Calculated properties

GGA-PBEsol predicts that the (10-11) surface of Ta2N (space group P-31m) (6.7 Å film) has a DOS within ~0.2 eV of E<sub>F</sub> of 0.715 states/eV per atom. GGA-PBEsol gives orthorhombic Y-Al-Zn compound Y<sub>4</sub>Al<sub>5</sub>Zn (space group Amm2) a ΔE<sub>f</sub> of -0.46 eV/atom. GGA-PBEsol predicts that an In<sub>Al</sub> center in rhombohedral Ca-Mg-Al compound Ca<sub>2</sub>MgAl<sub>3</sub> (space group R-3m) (sublattice concentration 1/24) has a substitution energy of -0.23 eV. HSE06 hybrid DFT predicts that a neutral Se<sub>Sn</sub> center in trigonal tin platinum selenide (Sn<sub>2</sub>PtSe<sub>6</sub>) (space group P-31m) (supercell size: 27 atoms) has a calculated maximum gap around the Fermi energy of 1.367 eV and a calculated gap between the highest occupied and lowest unoccupied levels of 1.367 eV. HSE06 hybrid DFT gives a neutral B<sub>i</sub> center in trigonal Zr-Pt-Pd-Zn compound Zr<sub>3</sub>Pt<sub>2</sub>PdZn<sub>3</sub> (space group P31m) (supercell size: 27 atoms) a DOS within ~0.4 eV of E<sub>F</sub> of 0.447 states/eV per atom. r2SCAN meta-GGA gives a neutral N vacancy (next to 3 Al and 2 Sc) in ScAl2N3 (space group P-6m2) (48-atom cell, from the pure elements) an E<sub>form</sub> of 5.07 eV. GGA-PBEsol gives a neutral v<sub>K</sub> center in orthorhombic CuK<sub>2</sub>N<sub>6</sub>O<sub>12</sub>Pb (space group Fmmm) (supercell size: 44 atoms) an average displacement of first-nearest-neighbor atoms away from the defect site of 0.163 Å and a greatest distance moved by any host atom of 0.247 Å. HSE12s gives the (010) surface plane of orthorhombic gold tin antimonide (Au<sub>2</sub>Sn<sub>2</sub>Sb) (space group Cmc2<sub>1</sub>) (d<sub>slab</sub> = 18.8 Å) a calculated energy band gap of 0.00 eV. HISS predicts that the (001) surface plane of orthorhombic yttrium platinum germanide (YPt<sub>4</sub>Ge) (space group Pmma) (d<sub>slab</sub> = 13.7 Å) has a work function Φ of 3.89 eV. HSE06 hybrid DFT gives a neutral v<sub>Ag</sub> center (site 5 of 7) in trigonal Au-Ag-In compound Au<sub>3</sub>Ag<sub>7</sub>In<sub>2</sub> (space group P3m1) (supercell size: 48 atoms) a DOS within ~0.4 eV of E<sub>F</sub> of 0.279 states/eV per atom. DFT-LDA gives monoclinic InSb<sub>3</sub>Se<sub>6</sub> (010) (space group P2<sub>1</sub>/m) (d<sub>slab</sub> = 6.1 Å) a calculated energy band gap of 0.19 eV. HSE06 hybrid DFT predicts that zincblende indium phosphide (110) (space group F-43m) (d<sub>slab</sub> = 18.7 Å) has an ionisation energy of 5.60 eV. Measurements on the (110) surface of InP (F-43m) find an ionisation energy of 5.69 eV (zincblende, (110) face, 300 K, photoemission). DFT-LDA gives a neutral v<sub>Cd</sub> center (site 2 of 3) in trigonal ordered Mg<sub>0.25</sub>Cd<sub>0.75</sub>Se (space group P3m1) (supercell size: 32 atoms) a calculated maximum gap around the Fermi energy of 0.802 eV and a calculated gap between the highest occupied and lowest unoccupied levels of 0.000 eV. SOGGA11 predicts that Cr substituting for Si in Cu2HgSiS4 (space group Pmn21) (1 in 4) has a M<sub>tot</sub> per cell of 2 μB and a largest local magnetic moment (spin contribution) of 2.008 μB. HSE06 hybrid DFT gives a neutral Va<sub>Nb</sub> center (site 2 of 3) in monoclinic niobium tungsten vanadium carbide (Nb<sub>3</sub>WV<sub>2</sub>C<sub>6</sub>) (space group Pm) (supercell size: 24 atoms) a DOS within ~0.4 eV of E<sub>F</sub> of 0.289 states/eV per atom. PBEsol+D3 gives the (010) surface plane of monoclinic lithium calcium gallium nitride (LiCaGaN<sub>2</sub>) (space group P2<sub>1</sub>/c) (d<sub>slab</sub> = 3.4 Å) (remark: doubtful: it includes the strain energy of another functional's geometry) a surface formation energy of 1.66 J m⁻². PBEsol+DMFT gives cubic V-Mn-Ga compound VMn<sub>2</sub>Ga (space group Fm-3m) a largest screened d-shell local moment in the paramagnetic phase of 1.679 μB, a highest instantaneous on-site magnetic moment of the d electrons of 2.607 μB and a quasiparticle mass enhancement of 3.272. DFT-LDA predicts that a Hf<sub>Sc</sub> center in cubic O<sub>6</sub>Ra<sub>2</sub>SbSc (space group Fm-3m) (sublattice concentration 1/4) has a substitution energy of 1.16 eV. GGA-PBEsol predicts that a (110) film of Ta2AuAl (about 8 Å thick, with Sn for the outermost Al) has a calculated energy band gap of 0.00 eV. HSE06 hybrid DFT gives the (100) surface of Ca2Pd2Cu (space group Fdd2) (9.6 Å film) a DOS within ~0.2 eV of E<sub>F</sub> of 0.296 states/eV per atom. r2SCAN+rVV10 gives a neutral H interstitial in Pd2CuSn (space group Pmmm) (32-atom cell, from the pure elements) an E<sub>form</sub> of 0.03 eV. HSE06 hybrid DFT gives the (010) surface plane of orthorhombic gallium bismuth oxide (GaBiO<sub>4</sub>) (space group Cmmm) (d<sub>slab</sub> = 10.1 Å) a calculated min. direct gap of 1.497 eV. GGA-PBEsol predicts that monoclinic Nb-Al compound Nb<sub>2</sub>Al<sub>3</sub> (110) (space group C2/m) (d<sub>slab</sub> = 9.7 Å) has a work function Φ of 3.78 eV. r2SCAN meta-GGA gives a (001) slab of chromium tetraphosphide (CrP<sub>4</sub>) (about 11 Å thick, with antimony in place of the outermost phosphorus) a DOS within ~0.2 eV of E<sub>F</sub> of 0.439 states/eV per atom. HSE06 hybrid DFT gives a Cu<sub>Pd</sub> center (8-fold site) in rhombohedral Ti-Pd compound Ti<sub>3</sub>Pd<sub>4</sub> (space group R-3) (sublattice concentration 1/16) a substitution energy of 1.08 eV. HSE06 hybrid DFT gives zincblende beryllium telluride a bulk elastic modulus of 61 GPa. When it is measured, the bulk modulus is 66.8 GPa. r2SCAN meta-GGA predicts that a neutral Co<sub>Ti</sub> center (12-fold site) in orthorhombic Ti-Nb-Co compound Ti<sub>2</sub>NbCo<sub>3</sub> (space group Imma) (supercell size: 24 atoms) has a DOS within ~0.4 eV of E<sub>F</sub> of 0.684 states/eV per atom, a spin polarisation near the Fermi level of 9.83 %, a M<sub>tot</sub> per cell of 11.39 μB and a largest local magnetic moment (spin contribution) of 1.698 μB. MACE-MPA-0+D3(BJ) (machine-learned potential) predicts that a Hf<sub>Ta</sub> center in tetragonal lithium copper tantalum selenide (LiCu<sub>2</sub>TaSe<sub>4</sub>) (space group P-42m) (sublattice concentration 1/4) has a substitution energy of -0.25 eV. HSE06 hybrid DFT gives triclinic Rh-Co-Ni-Ag compound RhCo<sub>2</sub>NiAg<sub>2</sub> (space group P1) a DOS within ~0.4 eV of E<sub>F</sub> of 0.340 states/eV per atom, a spin polarisation near the Fermi level of -24.98 % and a largest local magnetic moment (spin contribution) of 2.289 μB. GGA-PBEsol predicts that tetragonal CaFeNP (space group P4/nmm) has an atomic volume of 13.1 A^3/atom. PET-MAD-S 1.6 (machine-learned potential) gives tetragonal Mg-La-In compound Mg<sub>2</sub>La<sub>3</sub>In (101) (space group P4/mmm) (d<sub>slab</sub> = 14.8 Å) a surface formation energy of 0.89 J m⁻². r2SCAN meta-GGA gives Fe substituting for Cd in Cu2CdSnTe4 (space group I-42m) (1 in 4) (remark: doubtful: the moment doesn't fit the electron count, so bands are partly filled on this k-mesh) a M<sub>tot</sub> per cell of 3.852 μB and a largest local magnetic moment (spin contribution) of 3.357 μB.